Calculated properties

[r²SCAN] 2H-WS2 (P63/mmc), Nb on W's site next to a vacancy of S, 2H polytype, at the measured lattice, charge -1 (remark: such values missed their lab check, which had only other elements): initial-state S 2p core-level binding-energy shift relative to the perfect crystal, averaged over 2 atoms 3.9 Å from the defect center = -0.39 eV, initial-state W 4f core-level binding-energy shift relative to the perfect crystal, averaged over 2 atoms 4.1 Å from the defect center = -0.49 eV